According to r2SCAN on r2SCAN+rVV10 geometries, a free-standing (001) slab of monoclinic (P21/c) Hf0.5Zr0.5O2 with 6 cation layers (Hf and Zr in alternate planes, 2×1 cell, bare, doped with 1 La for Hf and 1 F for O per 53 Å² cell, dopants in the outermost cation layer at the face with the lower vacuum level before doping) (remark: not checked against measurements) has a solution energy of La taking up hexagonal La2O3 and HF and giving off monoclinic HfO2 and H2O of -2.792 eV per La and a doping-induced shift in the vacuum-level offset (high-E_vac side minus low-E_vac side, as assigned before doping) of 0.92 eV.
At the r2SCAN on r2SCAN+rVV10 geometries level, a free-standing (111) slab of monoclinic (P21/c) ZrO2 with 6 cation layers (bare, La_Zr and H_i co-doping, 1 and 1 per 49 Å² cell, dopants in the subsurface cation layer) (remark: not checked against measurements) shows a dopant formation energy with H2O and hexagonal La2O3 as sources and monoclinic ZrO2 as sink of -0.077 eV per La and a doping-induced change in the vacuum level difference (dopant-side surface minus opposite surface) of 0.02 eV.